| compound | symmetry | case | method | result |
|---|---|---|---|---|
| C₅Hf₂WZr₂ | R-3m, no. 166 | +1% equibiaxial strain in (0001) | PBEsol | strain perpendicular to the (0001) plane -0.652 % |
| As₂CaCd₂ | P-3m1, no. 164 | +1.5% equibiaxial strain in (0001) | GW (G₀W₀@PBE) | calculated E_gap 0.5 eV |